GAM run on Au₂MnZn, thin film exposing the (110) face, about 9 Å thick, with Pt for the outermost Au finished: magnetic moment = 1.13 μB per atom
HSE03 run on monoclinic Cl₂Cs in C2/m, monoclinic, (0 1 0)-oriented surface, 11.8 Å film finished: electron affinity = 3.50 eV